DFT results

Crystal, System, Theory, Remark, Electromechanical coupling coefficient k_t² [%]
"wurtzite GaN with Sc on 50% of the cation sites, with the dopants filling adjacent basal planes in turn", "stress-free, Ga24Sc24N48 cell", HSE06 hybrid DFT, not checked against measurements, 5.0
wurtzite AlN with Si on 2.08% of the cation sites and C on 2.08% of the anion sites, "stress-free, one quasi-random Al47SiCN47 cell", r2SCAN meta-GGA, the same calculation in r2SCAN+rVV10 missed its lab check, 6.3
Ca/Ta co-substituted wurtzite AlN with cation-site fractions of 33.3% Ca and 16.7% Ta, "fully relaxed, single Al₂₄Ca₁₆Ta₈N₄₈ SQS", HSE06 hybrid DFT, the same calculation in r2SCAN+rVV10 missed its lab check; functionals disagree widely, 20.5
wurtzite AlN with Zn on 16.7% of the cation sites and Si on 16.7% of the cation sites, "(0001) film at -1% biaxial strain, one quasi-random Al32Zn8Si8N48 cell", r2SCAN+rVV10, this method missed its lab check, 3.0
wurtzite AlN with B on 16.7% of the cation sites and Y on 16.7% of the cation sites, "stress-free, one quasi-random Al32B8Y8N48 cell", DFT-LDA, the same calculation in r2SCAN+rVV10 missed its lab check, 10.7
Mg/Zr co-substituted wurtzite GaN with cation-site fractions of 16.7% Mg and 16.7% Zr, "(0001) epitaxial film, -2% biaxial strain, alloy modeled by one Ga₃₂Mg₈Zr₈N₄₈ SQS", r2SCAN meta-GGA, not checked against measurements, 4.0
w-GaN with 18.8% Si and 6.25% compensating vacancies on the cation sublattice, "fully relaxed, single Ga₃₆Si₉N₄₈ SQS", DFT (PBEsol), not checked against measurements, 1.8
wurtzite Al₀.₈₃Sc₀.₁₇N doped with 2.08% Lu on the cation sites, "fully relaxed, single Al₃₉Sc₈LuN₄₈ SQS", r2SCAN+rVV10, this method missed its lab check, 12.3
w-ZnO with 8.33% Y and 4.17% compensating vacancies on the cation sublattice, "fully relaxed, single Zn₄₂Y₄O₄₈ SQS", DFT (PBEsol), not checked against measurements; functionals disagree widely, 4.8
Ca/Hf co-substituted wurtzite GaN with cation-site fractions of 16.7% Ca and 16.7% Hf, "(0001) epitaxial film, -2% biaxial strain, alloy modeled by one Ga₃₂Ca₈Hf₈N₄₈ SQS", DFT-LDA, not checked against measurements, 2.7
wurtzite-structure AlN with 6.25% anion-site occupancy by oxygen and 2.08% charge-compensating metal-site vacancies, "(0001)-oriented film, +3% biaxial strain, Al₄₇N₄₅O₃ supercell", DFT-LDA, the same calculation in r2SCAN+rVV10 missed its lab check, 18.1
Ca/Hf co-substituted wurtzite GaN with cation-site fractions of 8.33% Ca and 8.33% Hf, "(0001) epitaxial film, 0% biaxial strain, alloy modeled by one Ga₄₀Ca₄Hf₄N₄₈ SQS", r2SCAN+rVV10, not checked against measurements, 3.8